Computed values

## V2Cu (P-3m1)
r2SCAN results
a-axis length: 4.179 Å
c lattice constant: 5.076 Å
D_calc: 7.157 g cm⁻³
average distance from each atom to its closest neighbor: 2.537 Å

## Ca3Sr2BaO6 (C2)
PBEsol results
computed bandgap energy: 2.7 eV

## Ba4TeSI2 (P2/m)
PBEsol results
atomic volume: 39 Å³ per atom

## Ni3CoFe4B4 (Amm2)
r2SCAN results
a-axis length: 7.174 Å
cell parameter along the b axis: 4.163 Å
c lattice constant: 7.120 Å
D_calc: 7.834 g cm⁻³
average distance from each atom to its closest neighbor: 2.114 Å

## Au5Si3 (P4/mmm)
PBEsol results
electronic DOS in a window of about ±0.2 eV centered on the Fermi energy: 0.379 states/eV per atom

## Cu7Cr3 (C2/m)
r2SCAN results
remark: not the ground state
D_calc: 8.290 g cm⁻³
average distance from each atom to its closest neighbor: 2.410 Å
a-axis length: 15.34 Å
cell parameter along the b axis: 2.873 Å
c lattice constant: 5.521 Å
lattice parameter β (conventional cell): 98.44 °

## AgZrF6 (Fm-3m)
SevenNet-l3i5 (machine-learned potential) results
atomic volume: 19 Å³ per atom

## Zn2LaGeC (Cmcm), +0.8% biaxial strain parallel to (001)
PET-MAD-S 1.6 (machine-learned potential) results
atomic volume: 17 Å³ per atom

## PtCo2Fe4Mn (I4/mmm)
rVV10 results
magnetic moment per atom: 2.2 μ_B/atom

## Cu2AgAsSe4 (P-42m)
optB88-vdW results
formation enthalpy: 0.1 eV/atom

## C14H10Br4FeS9 (P-1), external pressure of 2 GPa
r2SCAN0 results
magnetic moment per atom: 0.1 μ_B/atom

## Mg2PbS3 (P3m1)
r2SCAN results
atomic volume: 26 Å³ per atom